Calculated properties

At the r2SCAN level, InPtScLi (F-43m) shows an electron occupation of the 5p subshell per indium atom of 2.8 and an occupied In 5p band centre relative to EF of -2.37 eV.
According to r2SCAN, the 99Ru Mössbauer parameters of RuNbTa (P3m1) has an average Mössbauer isomer shift (IS) referenced to ruthenium metal of 0.03 mm/s.
According to r²SCAN+rVV10, NpNaH2Cl8 (P-1) has a depth of the other spin channel's band edge below the valence band maximum of 0.86 eV and an onset of opposite-spin states above the bottom of the conduction band of 0.70 eV.
At the r²SCAN+U level, olivine MnLiAsO4 shows a ΔE to next VB (same spin) of 0.00 eV.